Simulation summary

Task: estimate the GGA-PBEsol result for KF5 (space group I41/amd).
Answer: CBM effective mass 0.47 m_e

Task: estimate the HSE06+D3(BJ) result for C6H4S4 (space group P-1) (at 0.5 GPa) (remark: doubtful).
Answer: CBM effective mass 2.33 m_e